First-principles data

crystal	symmetry	case	functional	remark	result
gaseous MgCl(OtBu)	-	name: (tert-butoxo)chloromagnesium	binary-encounter-Bethe (BEB) theory on G0W0 levels//ωB97X-D3(BJ)	not checked against measurements	electron-impact ionization rate constant (Maxwellian EEDF, Te = 2 eV) 4.1e-16 m³/s; electron-impact ionization rate constant (Maxwellian EEDF, Te = 3 eV) 3.7e-15 m³/s; electron-impact ionization rate constant (Maxwellian EEDF, Te = 5 eV) 2.6e-14 m³/s; electron-impact ionization rate constant (Maxwellian EEDF, Te = 10 eV) 1.4e-13 m³/s
adsorbate-free Al(111) surface	-	ordered monolayer of the phosphonic acid C6H2F5O3P (R-PO(OH)2 → RPO3H* + ½ H2, R = pentafluorophenyl), 3.63 molecules per nm², 2 per cell	optB88-vdW on rev-vdW-DF2 geometries	not checked against measurements; noisy by about 0.05 eV	work function of the bare surface 4.21 eV
Au	#225	suspended 2.05 nm diameter [110]-oriented nanowire, 55 atoms per repeat	RPBE on rescaled r2SCAN geometries	not checked against measurements	energy ΔE above the bulk crystalline phase (T = 0 K) 0.130 eV atom⁻¹; energy relative to bulk, normalised to the nominal surface area (T = 0 K) 0.59 J/m²
Sr/Si co-substituted AlN in the layered hexagonal phase, kept flat, with cation-site fractions of 12.5% and 12.5%, respectively	-	stress-free, one quasi-random Al36Sr6Si6N48 cell	PBEsol	not checked against measurements	energy above the wurtzite phase 295.2 meV per formula unit